## orthorhombic GeClF3 (Cmc21), at 4 GPa
HSE06+D3 results
remark: without LO-TO splitting
maximum zone-center phonon frequency (no LO-TO splitting): 762 cm⁻¹

## trigonal LaLiCdAs2 (P3m1)
r2SCAN results
atomic volume: 24.0 Å³/atom

## orthorhombic InGa3Al2N6 (C222), ε_biax = -1% in the (001) plane
PET-OMAD-S (machine-learned potential) results
atomic volume: 11.6 Å³/atom

## FePt4AgGa2 (P4/mmm)
SCAN+rVV10 results
remark: not the ground state; doubtful: it includes the strain energy of another functional's geometry
ΔH_f: -0.46 eV per atom

## rhombohedral Al5SeP4 (R-3m)
PET-MAD-S 1.6 (machine-learned potential) results
bulk modulus B: 100 GPa

## tetragonal Co4Pt5Cu (P4/mmm), ε_biax = +1% in the (001) plane
EAM (force field) results
atomic volume: 12.9 Å³/atom

## Pd5Ga (Pmmn)
HSE06 results
calculated VBM–CBM gap: 0.00 eV

## trigonal Ga2AlNAs2 (P-3m1)
r2SCAN results
density of states N(E) averaged over approximately E_F ± 0.2 eV: 0.306 states/eV per atom

## CuAgSi4P6 (Cm)
SevenNet-0 (machine-learned potential) results
ΔH_f: -0.15 eV per atom

## tetragonal NbCoSe2 (P-4m2)
rVV10 results
calculated VBM–CBM gap: 0.00 eV

## rhombohedral Sc3C2 (R-3m), at 5 GPa
r2SCAN results
unit-cell parameter a: 3.321 Å
length of lattice vector c: 24.92 Å
mass density: 3.326 g/cc
mean nearest-neighbour distance: 2.223 Å
shortest C nearest-neighbour distance: 2.179 Å
maximum first-shell C–neighbour separation r_max: 2.398 Å

## Mg3La4Ge (P4/mmm), +1.5% biaxial strain in the (110) plane
LDA results
calculated VBM–CBM gap: 0.00 eV

## rhombohedral CsNa2Bi (R-3m)
rMGGAC results
harmonic mean of the directional hole effective masses: 0.316 mₑ

## mitrofanovite Pt3Te4
r2SCAN+rVV10 results
ΔH_f: -0.41 eV per atom

## CsRbAg6Te4 (C2/m), +1.6% uniaxial strain along [001]
PBEsol results
electron band mass: 0.68 mₑ

## Ba2SnSe2S2 (P21/m)
r2SCAN results
electron band mass: 0.43 mₑ

## Li2Al2SiS6 (Cc)
PBEsol results
elastic Debye temperature θ_D: 371.9 K

## monoclinic Sr2MgGa2As4 (C2/m)
r2SCAN results
atomic volume: 24.1 Å³/atom

## tetragonal Ni5Au2Sb (I4/mmm)
MACE-MPA-0 (machine-learned potential) results
remark: without LO-TO splitting
maximum zone-center phonon frequency (no LO-TO splitting): 198 cm⁻¹

## monoclinic Ag4AlGaB2S8 (C2)
HSE06 results
calculated VBM–CBM gap: 2.99 eV

## monoclinic H2TeNF5 (P21)
PBEsol+D3 results
electron band mass: 1.00 mₑ

## tetragonal Fe6GaGe (P4/mmm)
PBEsol results
density of states N(E) averaged over approximately E_F ± 0.2 eV: 0.519 states/eV per atom
spin polarisation near the Fermi level: -61.09 %
largest single-site spin moment (m_max): 2.291 μB

## trigonal ZrTiSe2Te2 (P-3m1)
HSE06 results
density of states N(E) averaged over approximately E_F ± 0.2 eV: 0.296 states/eV per atom

## Ta2CoAl3 (P63/mmc)
PBEsol+DMFT results
calculated VBM–CBM gap: 0.00 eV

## tetragonal Ti4CoCu3 (I4mm)
SevenNet-l3i5 (machine-learned potential) results
elastic constant C44: 50.05 GPa
Voigt-Reuss-Hill Poisson ratio ν_VRH: 0.368
v_L (polycrystal): 5.574 km s⁻¹
polycrystalline transverse sound velocity: 2.548 km s⁻¹
elastic Debye temperature θ_D: 353.8 K

## HfWS4 (C2/m)
rev-vdW-DF2 results
calculated VBM–CBM gap: 0.00 eV

## tetragonal HfNbF6 (I4/mmm)
r2SCAN results
density of states N(E) averaged over approximately E_F ± 0.4 eV: 0.890 states/eV per atom

## Au3Ag (I4/mmm)
r2SCAN results
elastic constant C13: 129.9 GPa
elastic constant C33: 159.9 GPa
elastic constant C44: 35.13 GPa
Voigt-Reuss-Hill Poisson ratio ν_VRH: 0.416
v_L (polycrystal): 3.224 km s⁻¹
polycrystalline transverse sound velocity: 1.221 km s⁻¹

## C4H8N2O2Se (P-1), -1% biaxial strain in the (010) plane
r2SCAN+D3(BJ)-ATM results
atomic volume: 9.6 Å³/atom

## hexagonal alumina (P63/mmc)
PBEsol results
bulk modulus B: 222 GPa
measured: Al2O3 (phase not stated): bulk modulus 254 GPa (298 K, adiabatic)

## trigonal B4P2NSb (P3m1)
PET-OMAD-S (machine-learned potential) results
remark: without LO-TO splitting
maximum zone-center phonon frequency (no LO-TO splitting): 969 cm⁻¹

## rhombohedral Ca4CoSe5 (R-3m)
PBEsol results
ΔH_f: -1.54 eV per atom